DFT results

At the DFT-r2SCAN level, crystalline WZr on amorphous HfO2 with 7 O/nm² between them (remark: a learned potential made the glass; this method failed its lab check) shows an effective workfunction Φ<sub>eff</sub> of 3.503 eV. According to DFT-r2SCAN, the HfSiO<sub>4</sub>–W<sub>3</sub>Ir interface (remark: a learned potential made the glass; this method failed a lab check: effective work function on HfO₂) has an effective workfunction Φ<sub>eff</sub> of 4.452 eV. According to DFT-r2SCAN, the Al<sub>2</sub>O<sub>3</sub>–Pb<sub>3</sub>Nb interface (remark: a learned potential made the glass; this method failed a lab check: effective work function on HfO₂) has an effective workfunction Φ<sub>eff</sub> of 3.953 eV. According to DFT-r2SCAN, the Al<sub>2</sub>O<sub>3</sub>–MoZr interface (remark: a learned potential made the glass; this method failed a lab check: effective work function on HfO₂) has an effective workfunction Φ<sub>eff</sub> of 3.776 eV. According to DFT-r2SCAN, the HfO<sub>2</sub>–crystalline Zr<sub>3</sub>VN<sub>4</sub> interface, interfacial oxygen 2 nm⁻² (remark: a learned potential made the glass; this method failed its lab check) has an effective workfunction Φ<sub>eff</sub> of 3.840 eV. At the DFT-r2SCAN level, the Al<sub>2</sub>O<sub>3</sub>–largely disordered IrMg interface, interfacial oxygen 7 nm⁻² (remark: a learned potential made the glass; this method failed its lab check) shows an effective workfunction Φ<sub>eff</sub> of 4.352 eV. According to DFT-r2SCAN, the HfO<sub>2</sub>–crystalline WAlN<sub>2</sub> interface (remark: a learned potential made the glass; this method failed its lab check) has an effective workfunction Φ<sub>eff</sub> of 4.041 eV. According to DFT-r2SCAN, the HfO<sub>2</sub>–crystalline MoZrN<sub>2</sub> interface, interfacial oxygen 7 nm⁻² (remark: a learned potential made the glass; this method failed its lab check) has an effective workfunction Φ<sub>eff</sub> of 5.011 eV. According to DFT-r2SCAN, the ZrO<sub>2</sub>–Co<sub>3</sub>V interface (remark: a learned potential made the glass; this method failed a lab check: effective work function on HfO₂) has an effective workfunction Φ<sub>eff</sub> of 4.193 eV. At the DFT-r2SCAN level, the ZrO<sub>2</sub>–Ir<sub>3</sub>Os interface (remark: a learned potential made the glass; this method failed a lab check: effective work function on HfO₂) shows an effective workfunction Φ<sub>eff</sub> of 4.792 eV. According to DFT-r2SCAN, the Al<sub>2</sub>O<sub>3</sub>–crystalline Ni<sub>3</sub>Ta interface, interfacial oxygen 7 nm⁻² (remark: a learned potential made the glass; this method failed its lab check) has an effective workfunction Φ<sub>eff</sub> of 5.132 eV. At the DFT-r2SCAN level, the HfSiO<sub>4</sub>–largely disordered CrHf interface, interfacial oxygen 7 nm⁻² (remark: a learned potential made the glass; this method failed its lab check) shows an effective workfunction Φ<sub>eff</sub> of 3.941 eV. According to DFT-r2SCAN, the HfO<sub>2</sub>–largely disordered Mo<sub>3</sub>Sr interface, interfacial oxygen 4.5 nm⁻² (remark: a learned potential made the glass; this method failed its lab check) has an effective workfunction Φ<sub>eff</sub> of 3.606 eV. According to DFT-r2SCAN, largely disordered SrTa on amorphous ZrO2 with 7 O/nm² between them (remark: a learned potential made the glass; this method failed its lab check) has an effective workfunction Φ<sub>eff</sub> of 3.438 eV. According to DFT-r2SCAN, the ZrO<sub>2</sub>–largely disordered BaRu interface, interfacial oxygen 7 nm⁻² (remark: a learned potential made the glass; this method failed its lab check) has an effective workfunction Φ<sub>eff</sub> of 3.477 eV. According to DFT-r2SCAN, the Al<sub>2</sub>O<sub>3</sub>–AgPb interface (remark: a learned potential made the glass; this method failed a lab check: effective work function on HfO₂) has an effective workfunction Φ<sub>eff</sub> of 4.038 eV. At the DFT-r2SCAN level, largely disordered HfRu on amorphous Al2O3 with 7 O/nm² between them (remark: a learned potential made the glass; this method failed its lab check) shows an effective workfunction Φ<sub>eff</sub> of 3.919 eV. According to DFT-r2SCAN, the ZrO<sub>2</sub>–crystalline CuW interface, interfacial oxygen 4.5 nm⁻² (remark: a learned potential made the glass; this method failed its lab check) has an effective workfunction Φ<sub>eff</sub> of 4.372 eV. At the DFT-r2SCAN level, MgZn on amorphous HfO2 (remark: a learned potential made the glass; this method failed a lab check: effective work function on HfO₂) shows an effective workfunction Φ<sub>eff</sub> of 3.261 eV. According to DFT-r2SCAN, the HfO<sub>2</sub>–W interface (remark: a learned potential made the glass; this method failed a lab check: effective work function on HfO₂) has an effective workfunction Φ<sub>eff</sub> of 3.903 eV. At the DFT-r2SCAN level, the Al<sub>2</sub>O<sub>3</sub>–Zr interface (remark: a learned potential made the glass; this method failed a lab check: effective work function on HfO₂) shows an effective workfunction Φ<sub>eff</sub> of 3.660 eV. At the DFT-r2SCAN level, the Al<sub>2</sub>O<sub>3</sub>–IrPt interface (remark: a learned potential made the glass; this method failed a lab check: effective work function on HfO₂) shows an effective workfunction Φ<sub>eff</sub> of 5.262 eV. At the DFT-r2SCAN level, the ZrO<sub>2</sub>–crystalline NbWC<sub>2</sub> interface, interfacial oxygen 2 nm⁻² (remark: a learned potential made the glass; this method failed its lab check) shows an effective workfunction Φ<sub>eff</sub> of 4.845 eV. At the DFT-r2SCAN level, the HfSiO<sub>4</sub>–crystalline W<sub>3</sub>TiN<sub>4</sub> interface (remark: a learned potential made the glass; this method failed its lab check) shows an effective workfunction Φ<sub>eff</sub> of 4.984 eV. According to DFT-r2SCAN, the ZrO<sub>2</sub>–largely disordered Hf<sub>3</sub>Ag interface, interfacial oxygen 7 nm⁻² (remark: a learned potential made the glass; this method failed its lab check) has an effective workfunction Φ<sub>eff</sub> of 3.694 eV. At the DFT-r2SCAN level, the HfSiO<sub>4</sub>–crystalline RuTa interface, interfacial oxygen 7 nm⁻² (remark: a learned potential made the glass; this method failed its lab check) shows an effective workfunction Φ<sub>eff</sub> of 4.609 eV. According to DFT-r2SCAN, the Al<sub>2</sub>O<sub>3</sub>–largely disordered NiTi interface, interfacial oxygen 2 nm⁻² (remark: a learned potential made the glass; this method failed its lab check) has an effective workfunction Φ<sub>eff</sub> of 3.787 eV. According to DFT-r2SCAN, the ZrO<sub>2</sub>–largely disordered MgNb interface, interfacial oxygen 7 nm⁻² (remark: a learned potential made the glass; this method failed its lab check) has an effective workfunction Φ<sub>eff</sub> of 3.560 eV. According to DFT-r2SCAN, the HfO<sub>2</sub>–crystalline PtRu interface, interfacial oxygen 4.5 nm⁻² (remark: a learned potential made the glass; this method failed its lab check) has an effective workfunction Φ<sub>eff</sub> of 5.558 eV. At the DFT-r2SCAN level, La3Y on amorphous HfO2 (remark: a learned potential made the glass; this method failed a lab check: effective work function on HfO₂) shows an effective workfunction Φ<sub>eff</sub> of 3.347 eV. According to DFT-r2SCAN, BiTl on amorphous HfO2 (remark: a learned potential made the glass; this method failed a lab check: effective work function on HfO₂) has an effective workfunction Φ<sub>eff</sub> of 3.951 eV. According to DFT-r2SCAN, the Al<sub>2</sub>O<sub>3</sub>–largely disordered Tc<sub>3</sub>Pb interface, interfacial oxygen 4.5 nm⁻² (remark: a learned potential made the glass; this method failed its lab check) has an effective workfunction Φ<sub>eff</sub> of 5.099 eV.